According to r²SCAN, Ag₆SbF₁₂ (R3̄, rhombohedral) has a mean atoms-in-molecules (AIM) charge on Ag of 0.88 e, a mean atoms-in-molecules (AIM) charge on Sb of 3.37 e and a mean atoms-in-molecules (AIM) charge on F of -0.72 e. At the r²SCAN level, ZnAu₃Mg₅ (P6₃/mcm, hexagonal) shows a mean Mg Bader volume of 6.1 Å3, a mean Au Bader volume of 37.1 Å3 and a mean Zn Bader volume of 20.0 Å3. According to r²SCAN, MgCuGe (P4/nmm) has a bare Drude plasma energy of 6.03 eV, a lowest principal unscreened plasma frequency of 4.86 eV, a lowest plasmon energy of 2.22 eV, a photon-energy span of the clear window above the plasmon of 0.00 eV, a −ε_1/ε_2 at 633 nm of 0.40 and an absorptance averaged over the solar spectrum in the opaque limit of 40 %. At the r²SCAN level, TiV3N4 (Pm-3m) shows a Ti 3d projected DOS at the Fermi level (states/eV per Ti atom) of 0.15, a V 3d projected DOS at the Fermi level (states/eV per V atom) of 1.05 and a N 2p projected DOS at the Fermi level (states/eV per N atom) of 0.14.